DFT results

1. Cu in place of one Si atom 1.6 Å below the Ni/Si-terminated NiSi(010) surface, axes b < a < c: rev-vdW-DF2 (remark: this method missed its lab check on pure metals) substitution energy (Cu taken from solid Cu, Si returned to solid Si) 1.30 eV, segregation energy (from the like site 5.0 Å deep, negative if this site is favored) 0.04 eV
2. (2×1)-reconstructed Si(100) surface with each dimer atom capped by one Cl, C atom (in C2H4O; bonded to H, O and C, and to Si of the surface) of reacted MeCHO (inserted into a surface Si-Si bond), areal coverage of 0.85 per square nanometer: PBEsol ΔSCF on r2SCAN+rVV10 geometries (remark: not checked against measurements; other products may be lower) core-level C 1s binding-energy shift (relative to C bonded to H, O and C in gaseous MeCHO) -3.10 eV
3. a-Al2O3 with a surface OH coverage of 7.2 per nm², reaction MoCl5 → MoCl4* + Cl* at a full inhibitor layer of benzotriazole (bound by benzotriazole + OH* → C6H4N3* + H2O; 3.6 per nm²), 1.11 nm² periodic slab, gas held at 10 Pa: transition-state theory on HSE06-D3(BJ)//r2SCAN+rVV10 (remark: not checked against measurements; a structure isn't fully relaxed; from a constrained structure, not a true saddle; one patch of a glass that a learned potential made; the final products' energy is unknown; the slab has a lower form; the top may be a constrained point on the way into the layer; with estimated vibrations) log10 of the net rate per site in s⁻¹, ignoring competing reactions (250 °C) -30.7, log10 of the net rate per site in s⁻¹, ignoring competing reactions (400 °C) -24.4, log10 of the net rate per site in s⁻¹, ignoring competing reactions (550 °C) -20.4
4. B at the Σ3 (111)[1-10] symmetric tilt grain boundary (coherent twin) in fcc Ir, interstitial, 5.21 solute atoms per nm²: PBEsol + spin-orbit coupling + Landauer transport (remark: the same calculation in r2SCAN missed its lab check on pure metals' clean boundaries; the solute hardly binds there; the solute's site lies off the boundary plane; may not be converged) specific resistance added to the clean boundary's 0.147 fΩ m², specific resistance 0.285 fΩ m², mean electron reflection probability 34.1 %, Landauer conductance per area 1.198 ×10¹⁵ S/m²
5. hexagonal ZnO (P63mc) with Ge substituting for 2.78% of the Zn atoms (1.2×10²¹ cm⁻³), periodic dopants in the neutral charge state, lattice vectors of the r2SCAN-relaxed undoped host, spin-orbit effects omitted: r2SCAN (remark: not checked against measurements) Fermi level above the conduction band edge (undoped host with as many electrons in rigid bands) 1.677 eV, density of states at the Fermi level (undoped host with as many electrons in rigid bands) 3.1e+21 per eV per cm³
6. ordered Ge0.25Si0.75 [P-4m2, no. 115], Ir-for-Si substitution, at the 1c lattice site of an ordered alloy, surrounded by 4 silicon atoms averaging 2.36 Å from the site: DD-RSH-CAM (remark: a charge may not be stable; unreliable, as a larger cell changes the relaxation energy greatly; this method missed its lab check on levels) relaxation energy (hole capture at charge 0) 0.21 eV, mean phonon energy (hole capture at charge 0) 30 meV
7. amorphous oxide of Ga and Zn in the atomic ratio 1:1, O atom (bonded to 1 Ga and 3 Zn; 4.00 Å from the defect) at an O vacancy (charge 0; the missing O was bonded to 2 Ga and 1 Zn; nearest metals Zn at 1.6 Å, Ga at 1.6 Å, Ga at 2.7 Å, Zn at 3.7 Å and Ga at 3.7 Å): HSE06 on r2SCAN geometries (remark: such values missed their lab check; a learned potential made the glass) quadrupole coupling C_Q of ¹⁷O -4.66 MHz
8. Mo at the (10-12)[1-210] symmetric tilt boundary in hexagonal close-packed Ru, substitutional at Ru site, 2.92 solute atoms/nm²: r2SCAN + Landauer transport (remark: this method missed its lab check on pure metals' clean boundaries; may not be converged) specific resistance added to the clean boundary's -0.006 fΩ m², specific resistance 0.538 fΩ m², mean electron reflection probability 48.4 %, Landauer conductance per area 0.8980 ×10¹⁵ S/m²